{"compound": "Ba2CaB2N4", "space_group": "Cmmm", "system": "(001) surface", "method": "r2SCAN+rVV10", "surface energy [J/m²]": 0.84}